Within r²SCAN, orthorhombic Li$_{12}$O$_7$ [No. 47] is found to have a V/N of 8 Å^3/atom.
LiAlSi2O6 [Fmm2] was studied in r²SCAN, where its theoretical band gap equals 5.8 eV.